Simulation summary

Compound; Space group; Method; Cell volume per atom [Å³/atom]
TaVN2; P31m; hybrid DFT (HSE06); 10.2